With r2SCAN meta-GGA, we obtain for GaCo₄Fe(310) (C2/m) a surface formation energy of 2.1 J m-2.

With r2SCAN+U, we obtain for NiSr₂TeO₆(001) (I4/m) (remark: may be polar) a surface formation energy of 1.4 J m-2.

With r2SCAN+rVV10, we obtain for PdK₂S₂(001) (Immm) a surface formation energy of 0.6 J m-2.

With r2SCAN meta-GGA, we obtain for ZnSrPF(103) (P4/nmm) a surface formation energy of 0.8 J m-2.

Calculations on Ni₂Si₃(10-10) (P6₃/mmc) (spin-paired calculation) with r2SCAN meta-GGA yield a surface formation energy of 1.6 J m-2.

With r2SCAN meta-GGA, we obtain for Sc₇P₃(0001) (P6₃mc) a surface formation energy of 1.3 J m-2.

Calculations on Pd₄La₃Ge₄(103) (Immm) with r2SCAN meta-GGA yield a surface formation energy of 1.2 J m-2.

With r2SCAN meta-GGA, we obtain for the (101) surface of TlMoO2(PO4) (Fddd) (remark: perhaps lowered by a distortion) a surface formation energy of 0.3 J m-2.

Calculations on LaBa₄O₅(101) (I4/m) with r2SCAN meta-GGA yield a surface formation energy of 0.5 J m-2.

With r2SCAN+rVV10, we obtain for LiSi₂N₃(110) (Cmc2₁) a surface formation energy of 2.0 J m-2.

Calculations on the (110) surface of CdZn3S4 (I-42m) with r2SCAN+rVV10 yield a surface formation energy of 0.7 J m-2.

With r2SCAN meta-GGA, we obtain for brownmillerite In₂Sr₂O₅(011) (Ima2) a surface formation energy of 1.2 J m-2.